harmonic transition-state theory on rev-vdW-DF2 run on BH3(a) → BH2(a) + H(a) on the Rh(100) facet (remark: this method missed its lab check on barriers) finished: log10 kf(200 °C) in s⁻¹ = 13.0, log10 kf(300 °C) in s⁻¹ = 13.1, log10 kf(400 °C) in s⁻¹ = 13.1, log10 kb (s⁻¹ per site, unit coverages) at 300 °C = 8.4, log10 γ at 300 °C, γ = reaction probability per gas-surface collision = 0.0
harmonic transition-state theory on rev-vdW-DF2 run on AlHI–I bond-breaking step AlHI2* → AlHI* + I* on Al-terminated D023-ZrAl3(110) (remark: this method missed its lab check on barriers) finished: log10 kf(200 °C) in s⁻¹ = 10.7, log10 kf(300 °C) in s⁻¹ = 11.0, log10 kf(400 °C) in s⁻¹ = 11.2, log10 kb (s⁻¹ per site, unit coverages) at 300 °C = 11.8, log10 γ at 300 °C, γ = reaction probability per gas-surface collision = 0.0
harmonic transition-state theory on optB88-vdW//rev-vdW-DF2 run on (CH3)3CNH2(ads) → CH3C(CH2)(CH3)NH2(ads) + H(ads) on Ir(111) at a CO precoverage of 7.8 nm⁻², simulation cell of 1.03 nm² in the surface plane (remark: the same calculation in rev-vdW-DF2 missed its lab check on clean surfaces' barriers; the layer rearranges into a higher form than its reference, and a lower one may exist; may be too fast, as any rise to the separated fragments isn't counted) finished: log10 kf(200 °C) in s⁻¹ = -0.3, log10 kf(300 °C) in s⁻¹ = 2.0, log10 kf(400 °C) in s⁻¹ = 3.5, log10 of the reactive uptake coefficient at 300 °C, excluding site blocking by the layer = -8.8
harmonic transition-state theory on rev-vdW-DF2 run on Ru(PF3)5(a) → Ru(PF3)4(a) + PF3(a) on hydrogen-precovered ruthenium (0001) at 7.5 H nm⁻², simulation cell of 1.59 nm² in the surface plane (remark: this method missed its lab check on clean surfaces' barriers; the barrier may be too high, as the path starts above the reactants' lowest state; no saddle was found on the path; may be too fast, as any rise to the separated fragments isn't counted) finished: log10 kf(200 °C) in s⁻¹ = -0.8, log10 kf(300 °C) in s⁻¹ = 1.3, log10 kf(400 °C) in s⁻¹ = 2.9, log10 of the reactive uptake coefficient at 300 °C, excluding site blocking by the layer = -11.8